We ran HSE06+D3 on CaMgSbI (space group R-3m) and found that its cell volume per atom is 33.6 Å³ per atom.
When the neutral Ga_P defect (site 1 of 4) in GaAl5P4As2 (space group P3m1) (vs. pure elements, 36 atoms/cell) is calculated with MACE-MPA-0+D3(BJ) (machine-learned potential), the formation energy is 2.51 eV.
When alpha-CuGaO2(10-10) (d_slab = 6.9 Å) is calculated with SevenNet-0 (machine-learned potential), the specific surface energy is 1.42 J/m^2.
We ran WC on the Cd_Cu defect in CuInSi2O6 (space group R3) (sublattice concentration 1/4) (remark: doubtful: it includes the strain energy of another functional's geometry) and found that its energy of substitution is 0.25 eV.
When W2Ta5Mo (space group P4/mmm) is calculated with DFT (r2SCAN) (remark: doubtful), the real refractive index (589 nm) is 2.905.
We ran rMS-RPBEl on the Lu_Au defect in A15 V3Au (space group Pm-3n) (sublattice concentration 1/8) (remark: doubtful: it includes the strain energy of another functional's geometry) and found that its energy of substitution is 2.53 eV.
When the neutral V_Cu defect in YCu4Ga8 (space group C2/m) (vs. pure elements, 26 atoms/cell) is calculated with BEEF-vdW (remark: doubtful: it includes the strain energy of another functional's geometry), the formation energy is -0.02 eV.
When Co2GaGe (space group Fm-3m) is calculated with SevenNet-0 (machine-learned potential), the formation energy is -0.21 eV per atom.
We ran DFT-PBEsol on FeCo4Ni(11-20) (space group P3m1) (d_slab = 6.1 Å) and found that its specific surface energy is 2.84 J/m^2.
When the neutral Al_In defect (13-fold site) in In2Al (space group Fddd) (periodic cell with 36 atoms) is calculated with hybrid DFT (HSE06), the density of electronic states g(E) within roughly 0.4 eV on either side of the Fermi level is 0.399 states/eV per atom.
We ran DFT-PBEsol on the neutral V_Zr defect (site 2 of 2) in ZrO2 (space group C2/m) (periodic cell with 36 atoms) (remark: doubtful: two programs disagree under PBEsol) and found that its net spin magnetic moment per cell is 4 Bohr magnetons and its maximum atom-resolved spin moment is 0.605 Bohr magnetons.
We ran DFT-PBEsol on Ra2GeO4(001) (space group I4/mmm) (d_slab = 6.7 Å) and found that its valence band maximum below the vacuum level is 2.91 eV.
We ran PBEsol+DMFT on Mg2FeGa3 (space group P63/mmc) and found that its maximum long-time d-shell magnetic moment in the paramagnetic phase is 0.786 Bohr magnetons, its instantaneous d-shell moment (maximum over sites) is 1.873 Bohr magnetons and its mass enhancement m*/m is 1.677.
We ran AM05 on Lu2Cu2In(101) (space group P4/mbm) (d_slab = 9.8 Å) and found that its work function is 2.85 eV.
When Ca3Co4Ga2(010) (space group C2/m) (d_slab = 4.1 Å) is calculated with DFT-PBEsol, the work function is 2.73 eV.
We ran hybrid DFT (HSE06) on Ti2Ru3Ga (space group P-3m1) and found that its density of electronic states g(E) within roughly 0.4 eV on either side of the Fermi level is 0.409 states/eV per atom.